Computed values

[DFT-r2SCAN] ordered Hf0.5Zr0.5O2 in Pc, no. 7, complex formed by substitutional F on the O site and a vacant Hf site (F_O–Va_Hf), -3 charge state, polar o-phase, Hf and Zr ordered on alternate (001) planes, O site with O–Hf = 2.04–2.13 Å (×2) and O–Zr = 2.17 Å (×1) (remark: such values missed their lab check, which had only other elements; the frozen core may make Hf's shifts 10 to 20% too large): initial-state Hf 4f binding-energy shift from the perfect crystal (one atom 2.9 Å from the defect's centre) = -0.17 eV